DFT results

ωB97X-D3(BJ) predicts that an intermediate of the gas-phase ligand exchange RuCl2(CO)3 + Al(CH3)3 → Ru(CH3)Cl(CO)3 + Al(CH3)2Cl (singlet, with both the old and the new bonds) has a Ru-Cl internuclear distance for the bond broken in going from reactants to products of 2.47 Å, a Mayer bond index of the Ru-Cl bond that the reaction cleaves of 0.53, an Al-C internuclear distance for the bond broken in going from reactants to products of 2.24 Å, a Mayer bond index of the Al-C bond that the reaction cleaves of 0.41, a distance between the Ru and C atoms that become bonded in the reaction of 2.23 Å and a MBO of the Ru–C bond that forms in the reaction of 0.67.